1. MgO (space group Fm-3m), Cu on Mg's site, charge 0, spin 1/2, about D4h symmetry, nucleus: Mg with 6 O at 2.06 to 2.11 Å, 4.22 Å from the atom with the most spin, mean of 4 alike: r²SCAN on HSE06 geometries (remark: the isotropic part lacks core polarization) isotropic ²⁵Mg hyperfine coupling a -0.47 MHz, axial ²⁵Mg hyperfine coupling b (A∥ = a + 2b) -0.14 MHz